We ran r2SCAN meta-GGA on Cu₈S₇Se₂Sn₂ in P1 and found that its average volume per atom is 19 Å^3/atom.

We ran r2SCAN meta-GGA on NbSbSnZr in P2₁ and found that its average volume per atom is 21 Å^3/atom.

We ran r2SCAN meta-GGA on LaPd in I4₁/amd and found that its average volume per atom is 26 Å^3/atom.

We ran r2SCAN meta-GGA on Chevrel-phase LuMo₆Se₈ and found that its average volume per atom is 20 Å^3/atom.